DFT results

Substitutional hydrogen on the arsenic site in indium arsenide (InAs) (charge state +2, off-site H (interstitial–vacancy-like), free-carrier scattering neglected, defect concentration 1×10²⁰ cm⁻³, 300 K, RTA) was studied in HSE06 (partly with r2SCAN force constants) + T-matrix and Boltzmann transport (remark: the same calculation in r2SCAN missed its lab check on dopants that give free carriers; the defect's scattering is probably a little low), where its upper cutoff frequency for 50% of the cumulative phonon thermal conductivity equals 0.73 THz and its phonon mean free path (MFP) at which cumulative κ reaches 50% of the total equals 340 nm.
Within rev-vdW-DF2//r2SCAN+rVV10, the reaction N-H* + MoCl5 → N-MoCl4* + HCl at a full inhibitor layer of acetic acid (bound by AcOH + NH2* → C2H3O2* + NH3; 4.3 per nm²) on amorphous Si3N4 with 4.3 NH2 and 4.3 NH per nm² (1.16 nm² cell) (remark: not checked against measurements; its edge-sharing tetrahedra may be unusually reactive; one patch of a glass that a learned potential made; the by-product is still bonded; the slab has a lower form) is found to have a reaction energy to the intermediate prior to byproduct loss, referenced to infinitely separated reactants of -0.57 eV.